| compound | symmetry | case | theory | remark | result |
|---|---|---|---|---|---|
| OSG (SiCOH) with two methyl groups per three Si atoms (modeled as Si27C18O45H54) | - | one HCl molecule, at one cell's bottleneck, centred 2.34 Å from the nearest atom of the undisturbed glass, closest contact H to H 1.97 Å | transition-state theory on r2SCAN+rVV10 | not checked against measurements; the glass is a bond-switching model; may hold only below about 10^5 Pa; one of the path's saddles is unconfirmed, so the barrier may be too low; a lower path may be missing; the top is approximate, as no saddle converged; uncertain by an order of magnitude or more; a real film may be far more permeable | log10 of the permeability in mol/(m s Pa) (that cell's, dilute gas, 25 °C) -13.5 |
| iridium | Fm-3m | suspended (110)-oriented film, 1.36 nm in thickness,, 10 atomic layers, 300 K, current along [1-10] | RPBE on rescaled r2SCAN geometries | not checked against measurements | ballistic conductance per width (Fermi level shifted by -0.2 eV) 25.7 G₀/nm; ballistic conductance per width (Fermi level shifted by -0.1 eV) 26.6 G₀/nm; ballistic conductance per width (Fermi level shifted by +0.1 eV) 26.5 G₀/nm; ballistic conductance per width (Fermi level shifted by +0.2 eV) 28.5 G₀/nm |
| F⁻ production by DEA to gas-phase BF3(OH2) with BF2(OH2) as the neutral fragment | - | - | ωB97M-V//ωB97X-D3(BJ) | not checked against measurements | thermochemical threshold energy at 0 K 4.11 eV |
| the reaction TiCl2* + H* → TiCl* + HCl* on N/Ti-terminated TiN(100) | - | - | harmonic transition-state theory on r2SCAN+rVV10//rev-vdW-DF2 | the same calculation in rev-vdW-DF2 missed its lab check on barriers; the saddle is only one stage's, and another may be higher; freeing the products takes more than this barrier; DFT didn't follow the whole path; a reactant or product has no intact minimum | log10 of the forward rate constant in s⁻¹ (200 °C, per site at unit coverages) -17.5; log10 of the forward rate constant in s⁻¹ (300 °C, per site at unit coverages) -11.9; log10 of the forward rate constant in s⁻¹ (400 °C, per site at unit coverages) -7.9 |
| formation of 2 O* from surface-bound O2 on the (0001) facet of Ru with 1.9 Cp rings per nm² already adsorbed | - | 1.59 nm² cell | optB88-vdW//rev-vdW-DF2 | the same calculation in rev-vdW-DF2 missed its lab check on clean surfaces' barriers; the saddle is mainly another motion than the bond's breaking | reverse activation barrier from the separately adsorbed products 3.77 eV |
| clean Ge(001)-2×1, strained by −1.5% in its plane | - | reaction PH3(g) → PH2* + H* (dissociative adsorption) at the two atoms of one dimer (bare Ge and bare Ge), 2.48 nm² cell | RPBE//r2SCAN+rVV10 | not checked against measurements | adsorption energy before reaction (negative if bound) -0.39 eV; reaction energy (from the separated reactants to the product) -0.80 eV |
| amorphous InGaZnO4 | - | O atom (bonded to 3 In and 1 Zn; to 2 In, 1 Ga and 1 Zn without the defect; 2.05 Å from the defect) at an O vacancy (charge +2; the missing O was bonded to 3 In; nearest metals In at 2.1 Å, In at 2.2 Å, In at 2.2 Å, Zn at 3.0 Å and In at 3.2 Å) | LAK on r2SCAN geometries | such values missed their lab check; a learned potential made the glass | quadrupole coupling C_Q of ¹⁷O 2.46 MHz |
| hydrogenated amorphous silicon carbonitride (SiCN:H) with 21% H (modelled as Si46N32C26H28) | - | one Cl2 molecule, at one cell's lowest site, centred 2.6 Å from the nearest atom of the undisturbed glass, closest contact Cl to H 2.38 Å, at rest | r2SCAN+rVV10 | the glass is a bond-switching model; for the intact gas, which may also react with the glass | Bader charge of the molecule -0.14 e; bond length in the molecule 2.052 Å; largest displacement of an atom of the glass 0.12 Å; strain energy of the glass 0.07 eV |
| MeOH adsorbed on GaN(0001), with OH on three in four of the top Ga atoms and H2O on the rest | - | coverage 0.95 per nm², intact | r2SCAN+rVV10 | the slab has an unscreened polarization field; the surface is metastable, as it has a lower form | deformation energy of the surface 0.33 eV; deformation energy of the adsorbate 0.06 eV; interaction energy of the deformed adsorbate and surface -1.19 eV; nonlocal dispersion term of the adsorption energy -0.15 eV; zero-point energy change on adsorption 0.05 eV; highest harmonic wavenumber of the adsorbate 3108 cm-1 |
| the gas-phase dissociative electron attachment e⁻ + Ge(SH)3 → Ge(SH)2 + SH⁻ | - | - | B2GP-PLYP-D3(BJ)//ωB97X-D3(BJ) | not checked against measurements | thermochemical threshold energy at 0 K -0.85 eV |
| Ga2O3 in the amorphous phase | - | Ga atom (neighbours O at 1.84, 1.89, 1.95, 1.97 and 2.20 Å; nearest metal Ga at 2.74 Å; 4.44 Å from the defect) at an O vacancy (charge +1; the missing O was bonded to 3 Ga; nearest metals Ga at 1.7 Å, Ga at 1.9 Å, Ga at 2.1 Å, Ga at 3.0 Å and Ga at 3.5 Å) | HSE06 on r2SCAN geometries | a learned potential made the glass; this form is never the stable one in HSE06 | net s spin on the atom (in its PAW sphere) 0.004 electrons; net p spin on the atom (in its PAW sphere) 0.004 electrons; net d spin on the atom (in its PAW sphere) 0.001 electrons |
| perovskite-type SrTiO3 in which barium replaces 1 of the strontium atoms in 4 formula units | - | (111) film at 0% biaxial strain, space group Pm, pseudocubic axes a ≤ b ≤ c | LDA | not checked against measurements; for one orientation of the dopants; its symmetry isn't settled | lattice constant a 3.877 Å; lattice constant b 3.881 Å; lattice constant c 3.881 Å; volume per formula unit 58.38 Å³; mean bond angle at the anions that join octahedra 176.7 degrees |